Simulation summary

r²SCAN predicts that the iridium tin arsenide IrSnAs (space group #14) has an electrons per atom (filled shells, Ir 5d) of 8.1, a band centre from the Fermi level (filled shells, Ir 5d) of -2.89 eV, an electrons per atom (filled shells, Sn 5s) of 1.5, a band centre from the Fermi level (filled shells, Sn 5s) of -6.88 eV, an electrons per atom (filled shells, Sn 5p) of 2.4 and a band centre from the Fermi level (filled shells, Sn 5p) of -3.03 eV.